Relaxed structures from a DFT study of Hf on Si's site at the 90° Shockley partial in Si (Fd-3m)

They can include metastable forms and reference structures, such as a clean host or a free molecule. Learned potentials proposed many of the starting structures, and made any amorphous part.

The defect in the dipole's cell (HfSi575, charge -2), relaxed in r2SCAN:
576
Lattice="18.8602 -18.9094 0.0129 21.0645 18.9094 -0.0214 0 0 15.3992" pbc="T T T"
Si 19.644 -16.154 0.023
Si 21.83 -15.355 0.023
Si 15.077 -12.996 0.015
Si 21.736 -12.999 0.016
Si 17.296 -12.203 0.019
Si 23.918 -12.173 0.014
Si 10.547 -9.882 0.015
Si 17.262 -9.838 0.014
Si 23.884 -9.837 0.01
Si 19.485 -9.053 0.013
Si 19.513 -6.692 0.014
Si 28.299 -6.018 0.018
Si 8.257 -5.893 0.011
Si 15.065 -5.897 0.008
Si 21.737 -5.903 0.011
Si 28.321 -3.71 0.032
Si 34.782 -3.598 0.004
Si 8.183 -3.518 0.001
Si 15.163 -3.53 0.007
Si 21.84 -3.545 0.011
Si 3.679 -2.763 0.023
Si 17.436 -2.753 0.008
Si 24.066 -2.754 0.005
Si 30.437 -2.77 0.044
Si 17.732 -0.402 0.016
Si 24.383 -0.407 0.005
Si 36.652 -0.399 0.005
Si 1.095 0.394 0.037
Si 19.971 0.397 0.002
Si 34.41 0.368 0.017
Si 27.034 2.615 0.001
Si 20.263 2.747 0.01
Si 34.021 2.723 0.018
Si 7.344 2.79 0.005
Si 13.745 2.897 0.019
Si 29.376 3.341 0.043
Si 22.518 3.532 0.013
Si 36.231 3.547 0.004
Si 15.952 3.614 0.009
Si 29.372 5.758 0.01
Si 22.622 5.892 0.007
Si 16.013 5.951 0.009
Si 31.61 6.624 0.001
Si 18.225 6.716 0.004
Si 24.873 6.656 0.012
Si 24.895 9.026 0.005
Si 18.243 9.063 0.004
Si 20.454 9.85 -0.001
Si 27.132 9.809 0.013
Si 13.836 9.861 0.02
Si 13.797 12.203 0.042
Si 20.416 12.206 -0.002
Si 27.102 12.188 0.002
Si 15.998 12.972 -0.003
Si 22.628 12.99 -0.003
Si 22.535 15.349 -0.003
Si 18.087 16.149 -0.001
Si 3.357 -0.402 0.086
Si 7.632 0.426 0.075
Si 13.344 0.615 0.266
Si 11.133 0.619 1.26
Si 11.716 -3.429 1.809
Si 10.58 2.871 1.763
Si 16.331 -16.144 1.946
Si 18.53 -15.348 1.949
Si 18.425 -12.991 1.942
Si 25.027 -12.959 1.926
Si 13.919 -12.236 1.941
Si 20.63 -12.204 1.94
Si 13.904 -9.852 1.931
Si 20.59 -9.849 1.937
Si 27.186 -9.813 1.907
Si 9.43 -9.056 1.942
Si 16.138 -9.054 1.942
Si 22.794 -9.055 1.937
Si 29.407 -9.092 1.931
Si 29.388 -6.775 1.938
Si 16.166 -6.681 1.944
Si 22.813 -6.709 1.936
Si 9.432 -6.649 1.931
Si 18.41 -5.903 1.941
Si 25.022 -5.936 1.926
Si 11.682 -5.83 1.871
Si 25.095 -3.596 1.926
Si 18.512 -3.54 1.945
Si 20.76 -2.75 1.937
Si 27.293 -2.84 1.931
Si 33.732 -2.813 1.946
Si 14.052 -2.702 1.911
Si 27.792 -0.544 1.898
Si 33.309 -0.512 1.902
Si 21.006 -0.395 1.941
Si 23.26 0.384 1.905
Si 37.723 0.406 1.921
Si 23.624 2.727 1.929
Si 4.081 2.758 1.938
Si 16.966 2.76 1.938
Si 32.78 3.433 1.932
Si 19.194 3.547 1.936
Si 25.933 3.456 1.924
Si 6.231 3.607 1.909
Si 12.713 3.735 1.923
Si 25.996 5.836 1.927
Si 32.756 5.824 1.924
Si 19.297 5.903 1.929
Si 12.735 6.043 1.93
Si 28.265 6.585 1.945
Si 21.525 6.693 1.928
Si 8.344 6.773 1.865
Si 14.946 6.756 1.931
Si 28.272 8.994 1.931
Si 14.943 9.088 1.935
Si 21.554 9.053 1.926
Si 23.782 9.836 1.925
Si 17.147 9.86 1.926
Si 17.106 12.204 1.924
Si 23.753 12.202 1.925
Si 19.302 12.995 1.922
Si 25.978 12.999 1.926
Si 19.205 15.347 1.918
Si 21.395 16.142 1.919
Si 21.09 18.503 1.927
Si 31.542 -5.897 1.972
Si 4.833 -3.543 1.951
Si 31.525 -3.526 2.001
Si 7.056 -2.711 1.959
Si 14.524 -0.372 2.011
Si 4.485 0.411 2.007
Si 16.74 0.404 1.964
Si 30.543 2.506 1.96
Si 6.797 -0.343 2.111
Hf 30.58 -0.237 2.11
Si 11.232 -0.343 3.467
Si 26.57 0.285 3.735
Si 9.471 3.687 3.699
Si 26.089 -9.062 3.841
Si 12.774 -9.038 3.848
Si 12.788 -6.637 3.828
Si 28.315 -3.712 3.84
Si 24.064 -2.766 3.85
Si 10.656 -2.651 3.757
Si 24.318 -0.414 3.818
Si 36.672 -0.396 3.845
Si 34.421 0.373 3.766
Si 34.026 2.724 3.836
Si 13.686 2.785 3.829
Si 22.524 3.535 3.847
Si 36.237 3.547 3.848
Si 22.63 5.899 3.849
Si 9.453 6.012 3.766
Si 31.611 6.619 3.85
Si 24.881 6.669 3.841
Si 18.233 9.045 3.847
Si 24.911 9.046 3.845
Si 27.153 9.842 3.844
Si 20.408 12.195 3.846
Si 27.145 12.237 3.843
Si 22.618 12.981 3.847
Si 22.518 15.339 3.844
Si 18.109 16.152 3.846
Si 19.654 -16.147 3.875
Si 21.838 -15.344 3.875
Si 15.082 -13 3.863
Si 21.738 -12.993 3.866
Si 17.3 -12.206 3.867
Si 23.929 -12.193 3.861
Si 10.546 -9.886 3.863
Si 17.266 -9.843 3.863
Si 23.891 -9.85 3.858
Si 19.488 -9.057 3.862
Si 19.516 -6.698 3.862
Si 26.088 -6.735 3.852
Si 28.303 -6.02 3.858
Si 15.048 -5.871 3.867
Si 21.737 -5.905 3.86
Si 8.32 -5.813 3.864
Si 34.808 -3.595 3.869
Si 15.121 -3.494 3.874
Si 21.839 -3.55 3.859
Si 8.308 -3.396 3.857
Si 3.655 -2.771 3.867
Si 17.411 -2.741 3.872
Si 3.339 -0.409 3.875
Si 17.699 -0.389 3.934
Si 1.107 0.402 3.855
Si 13.428 0.427 3.904
Si 19.96 0.399 3.89
Si 27.031 2.624 3.855
Si 20.269 2.749 3.86
Si 7.299 2.892 3.861
Si 29.395 3.306 3.891
Si 15.901 3.56 3.857
Si 29.377 5.739 3.882
Si 15.991 5.914 3.853
Si 18.208 6.694 3.852
Si 11.646 6.777 3.853
Si 11.639 9.096 3.858
Si 20.444 9.838 3.85
Si 13.841 9.867 3.853
Si 13.809 12.205 3.857
Si 16.009 12.975 3.855
Si 30.419 -2.74 3.972
Si 7.707 0.601 4.128
Si 29.754 -0.471 4.591
Si 9.909 0.608 5.13
Si 27.61 -0.615 5.608
Si 10.448 2.853 5.631
Si 11.705 -3.438 5.743
Si 33.458 -0.41 5.721
Si 8.359 6.754 5.716
Si 16.322 -16.148 5.8
Si 18.524 -15.353 5.803
Si 18.423 -12.995 5.796
Si 25.027 -12.943 5.799
Si 13.944 -12.208 5.786
Si 20.628 -12.206 5.794
Si 20.588 -9.851 5.79
Si 13.915 -9.833 5.773
Si 27.195 -9.822 5.76
Si 9.427 -9.058 5.786
Si 22.794 -9.06 5.783
Si 29.401 -9.055 5.791
Si 16.149 -9.047 5.785
Si 9.43 -6.656 5.786
Si 16.176 -6.681 5.782
Si 22.809 -6.715 5.786
Si 29.394 -6.732 5.796
Si 18.419 -5.903 5.786
Si 25.017 -5.946 5.779
Si 31.586 -5.948 5.803
Si 11.676 -5.836 5.765
Si 4.817 -3.56 5.782
Si 25.078 -3.614 5.781
Si 31.564 -3.614 5.82
Si 18.524 -3.544 5.785
Si 27.287 -2.908 5.769
Si 20.773 -2.75 5.784
Si 33.711 -2.775 5.774
Si 7.025 -2.714 5.773
Si 14.012 -2.695 5.823
Si 21.056 -0.4 5.79
Si 4.323 0.404 5.828
Si 23.298 0.392 5.76
Si 37.762 0.407 5.759
Si 23.613 2.74 5.773
Si 4.085 2.77 5.788
Si 16.951 2.756 5.788
Si 19.188 3.542 5.781
Si 25.902 3.489 5.751
Si 32.872 3.503 5.786
Si 6.24 3.63 5.805
Si 12.661 3.587 5.756
Si 12.705 5.933 5.762
Si 19.294 5.901 5.778
Si 25.983 5.862 5.766
Si 32.789 5.875 5.773
Si 28.243 6.629 5.769
Si 14.913 6.715 5.772
Si 21.525 6.684 5.775
Si 21.553 9.046 5.773
Si 28.261 9.021 5.77
Si 14.928 9.059 5.772
Si 17.141 9.827 5.772
Si 23.782 9.826 5.771
Si 17.112 12.168 5.766
Si 23.748 12.191 5.769
Si 19.302 12.987 5.771
Si 25.97 12.984 5.767
Si 19.217 15.344 5.768
Si 21.408 16.142 5.774
Si 21.145 18.511 5.776
Si 6.53 -0.378 5.886
Si 16.576 0.413 5.857
Si 30.651 2.66 5.864
Si 14.257 -0.332 5.954
Si 31.261 0.352 6.136
Si 9.813 -0.374 7.315
Si 10.403 -2.684 7.6
Si 26.689 0.333 7.585
Si 34.512 0.362 7.647
Si 9.467 3.678 7.59
Si 9.443 6.001 7.642
Si 19.655 -16.15 7.728
Si 21.84 -15.347 7.726
Si 15.076 -12.999 7.717
Si 21.745 -12.989 7.718
Si 17.296 -12.203 7.721
Si 23.928 -12.159 7.716
Si 10.547 -9.873 7.714
Si 17.262 -9.837 7.716
Si 23.901 -9.817 7.711
Si 12.782 -9.056 7.699
Si 19.486 -9.051 7.715
Si 26.107 -9.033 7.687
Si 12.81 -6.67 7.677
Si 19.514 -6.69 7.715
Si 26.125 -6.693 7.701
Si 8.255 -5.891 7.71
Si 15.065 -5.896 7.709
Si 21.74 -5.9 7.712
Si 28.339 -5.925 7.72
Si 28.386 -3.581 7.725
Si 34.807 -3.622 7.679
Si 8.181 -3.516 7.701
Si 15.164 -3.528 7.709
Si 21.845 -3.541 7.714
Si 3.681 -2.766 7.725
Si 17.437 -2.751 7.711
Si 24.078 -2.753 7.705
Si 17.741 -0.4 7.719
Si 24.397 -0.404 7.659
Si 36.73 -0.406 7.684
Si 19.985 0.397 7.706
Si 20.267 2.748 7.707
Si 27.017 2.687 7.668
Si 34.025 2.703 7.717
Si 7.343 2.789 7.705
Si 13.745 2.896 7.718
Si 29.335 3.432 7.706
Si 22.523 3.531 7.704
Si 36.233 3.546 7.712
Si 15.951 3.618 7.707
Si 29.357 5.822 7.697
Si 22.623 5.892 7.702
Si 16.011 5.957 7.702
Si 31.609 6.635 7.694
Si 11.647 6.746 7.681
Si 18.226 6.717 7.703
Si 24.873 6.656 7.698
Si 24.894 9.027 7.698
Si 11.642 9.069 7.685
Si 18.243 9.063 7.702
Si 13.845 9.84 7.7
Si 20.455 9.848 7.699
Si 27.13 9.811 7.699
Si 13.818 12.173 7.711
Si 20.417 12.203 7.698
Si 27.1 12.189 7.696
Si 16.016 12.951 7.683
Si 22.629 12.987 7.698
Si 22.536 15.346 7.7
Si 18.107 16.138 7.689
Si 30.605 -2.843 7.807
Si 3.369 -0.403 7.796
Si 1.116 0.398 7.756
Si 7.629 0.425 7.777
Si 13.343 0.615 7.967
Si 31.181 -0.607 8.286
Si 11.132 0.618 8.96
Si 33.331 -0.601 9.414
Si 11.716 -3.426 9.509
Si 10.58 2.87 9.463
Si 16.333 -16.148 9.648
Si 18.428 -12.989 9.643
Si 25.027 -12.96 9.626
Si 13.897 -12.258 9.639
Si 20.634 -12.197 9.64
Si 13.892 -9.866 9.631
Si 20.599 -9.84 9.636
Si 27.185 -9.817 9.607
Si 16.131 -9.063 9.642
Si 29.402 -9.092 9.623
Si 9.429 -9.048 9.64
Si 22.806 -9.038 9.637
Si 29.394 -6.773 9.629
Si 16.163 -6.686 9.644
Si 22.833 -6.687 9.635
Si 9.432 -6.644 9.63
Si 18.409 -5.904 9.641
Si 25.047 -5.9 9.626
Si 11.682 -5.826 9.571
Si 18.515 -3.539 9.646
Si 25.14 -3.548 9.631
Si 33.751 -2.894 9.625
Si 14.052 -2.699 9.611
Si 20.766 -2.748 9.639
Si 21.047 -0.396 9.635
Si 27.575 -0.413 9.599
Si 23.325 0.384 9.612
Si 37.72 0.401 9.633
Si 23.627 2.735 9.626
Si 4.083 2.757 9.641
Si 16.968 2.766 9.636
Si 32.735 3.379 9.626
Si 19.199 3.548 9.635
Si 25.923 3.475 9.628
Si 6.232 3.607 9.61
Si 12.714 3.733 9.622
Si 32.722 5.794 9.618
Si 19.298 5.905 9.63
Si 25.99 5.853 9.622
Si 12.736 6.04 9.627
Si 28.25 6.626 9.64
Si 21.528 6.69 9.629
Si 8.343 6.769 9.564
Si 14.947 6.756 9.63
Si 28.264 9.021 9.628
Si 14.945 9.086 9.633
Si 21.554 9.051 9.627
Si 23.784 9.83 9.626
Si 17.149 9.857 9.627
Si 17.107 12.199 9.627
Si 23.753 12.197 9.626
Si 19.303 12.991 9.624
Si 25.978 12.994 9.626
Si 19.203 15.341 9.621
Si 21.393 16.139 9.622
Si 21.089 18.5 9.637
Si 18.532 -15.346 9.65
Si 31.594 -6.029 9.681
Si 31.589 -3.718 9.719
Si 4.832 -3.547 9.653
Si 27.358 -2.775 9.652
Si 7.055 -2.713 9.661
Si 14.527 -0.37 9.711
Si 4.487 0.41 9.717
Si 16.743 0.409 9.663
Si 30.379 2.659 9.684
Si 6.798 -0.345 9.816
Si 29.793 0.361 9.816
Si 11.233 -0.342 11.166
Si 34.269 0.333 11.43
Si 9.471 3.683 11.398
Si 26.087 -9.062 11.539
Si 12.774 -9.035 11.547
Si 12.789 -6.635 11.526
Si 28.301 -6.021 11.547
Si 10.655 -2.65 11.457
Si 36.576 -0.41 11.505
Si 33.988 2.701 11.53
Si 13.687 2.787 11.529
Si 36.213 3.527 11.538
Si 9.452 6.007 11.464
Si 11.645 6.772 11.548
Si 24.911 9.041 11.549
Si 27.144 12.237 11.548
Si 22.616 12.978 11.549
Si 22.514 15.336 11.548
Si 18.098 16.149 11.547
Si 19.653 -16.15 11.576
Si 21.837 -15.345 11.575
Si 15.067 -13.015 11.559
Si 21.737 -12.993 11.565
Si 17.289 -12.215 11.564
Si 23.928 -12.193 11.56
Si 10.546 -9.878 11.561
Si 17.263 -9.849 11.561
Si 23.89 -9.849 11.557
Si 19.486 -9.058 11.56
Si 19.52 -6.697 11.559
Si 26.089 -6.733 11.55
Si 15.049 -5.87 11.566
Si 21.743 -5.897 11.558
Si 8.319 -5.813 11.565
Si 28.339 -3.709 11.56
Si 34.801 -3.603 11.588
Si 15.122 -3.492 11.572
Si 21.854 -3.541 11.557
Si 8.308 -3.397 11.557
Si 30.489 -2.868 11.617
Si 3.652 -2.775 11.569
Si 17.413 -2.739 11.57
Si 24.081 -2.744 11.556
Si 3.33 -0.413 11.582
Si 17.713 -0.387 11.626
Si 24.355 -0.392 11.565
Si 26.613 0.332 11.604
Si 1.094 0.398 11.568
Si 13.429 0.428 11.603
Si 19.983 0.397 11.583
Si 20.276 2.749 11.56
Si 26.992 2.676 11.586
Si 7.3 2.889 11.561
Si 29.318 3.431 11.635
Si 22.533 3.532 11.556
Si 15.902 3.565 11.557
Si 29.353 5.82 11.59
Si 15.99 5.92 11.556
Si 22.632 5.896 11.551
Si 31.608 6.628 11.551
Si 18.208 6.695 11.554
Si 24.885 6.663 11.552
Si 18.231 9.047 11.552
Si 11.638 9.09 11.551
Si 13.85 9.833 11.571
Si 20.443 9.838 11.553
Si 27.152 9.843 11.554
Si 13.824 12.157 11.596
Si 20.404 12.195 11.552
Si 16.008 12.966 11.563
Si 7.711 0.599 11.829
Si 29.942 -0.607 11.913
Si 9.912 0.608 12.831
Si 10.45 2.854 13.332
Si 11.706 -3.438 13.442
Si 27.891 -0.606 13.428
Si 37.669 0.391 13.449
Si 8.357 6.748 13.413
Si 16.304 -16.155 13.491
Si 18.512 -15.36 13.496
Si 18.416 -12.999 13.492
Si 25.024 -12.947 13.497
Si 13.941 -12.21 13.483
Si 20.624 -12.208 13.491
Si 20.588 -9.85 13.487
Si 13.915 -9.834 13.471
Si 27.191 -9.83 13.457
Si 9.428 -9.059 13.489
Si 22.795 -9.054 13.481
Si 29.399 -9.068 13.482
Si 16.148 -9.049 13.483
Si 29.386 -6.75 13.487
Si 9.431 -6.657 13.486
Si 16.177 -6.681 13.48
Si 22.817 -6.705 13.483
Si 31.577 -5.96 13.523
Si 18.42 -5.903 13.483
Si 25.025 -5.922 13.475
Si 11.676 -5.836 13.465
Si 4.817 -3.561 13.484
Si 25.107 -3.579 13.48
Si 18.526 -3.544 13.481
Si 27.328 -2.881 13.487
Si 33.677 -2.786 13.492
Si 7.025 -2.716 13.474
Si 14.012 -2.694 13.521
Si 20.774 -2.75 13.482
Si 21.061 -0.399 13.495
Si 33.408 -0.428 13.465
Si 4.324 0.403 13.526
Si 16.58 0.413 13.55
Si 23.302 0.391 13.493
Si 31.22 0.38 13.537
Si 23.614 2.738 13.49
Si 30.634 2.68 13.508
Si 4.084 2.768 13.487
Si 16.953 2.757 13.486
Si 19.191 3.541 13.481
Si 25.9 3.487 13.509
Si 32.859 3.505 13.481
Si 6.239 3.627 13.503
Si 12.662 3.589 13.456
Si 12.704 5.935 13.462
Si 19.295 5.901 13.478
Si 25.983 5.859 13.488
Si 32.786 5.875 13.473
Si 28.24 6.633 13.508
Si 14.913 6.712 13.484
Si 21.527 6.683 13.477
Si 21.553 9.045 13.475
Si 28.26 9.024 13.485
Si 14.927 9.055 13.497
Si 17.137 9.832 13.479
Si 23.782 9.822 13.475
Si 17.103 12.176 13.481
Si 23.748 12.189 13.471
Si 19.294 12.994 13.476
Si 25.971 12.982 13.471
Si 19.203 15.352 13.476
Si 21.396 16.144 13.475
Si 21.085 18.507 13.469
Si 31.532 -3.631 13.554
Si 6.531 -0.379 13.586
Si 14.259 -0.332 13.65
Si 9.815 -0.375 15.015
Si 29.76 -0.526 15.098
Si 10.405 -2.685 15.299
Si 9.467 3.679 15.29
Si 9.443 6.003 15.342
Si 12.782 -9.059 15.398
Si 26.086 -9.062 15.382
Si 12.81 -6.673 15.376
Si 26.087 -6.734 15.397
Si 26.683 0.25 15.352
Si 11.646 6.749 15.381
Si 11.639 9.072 15.387
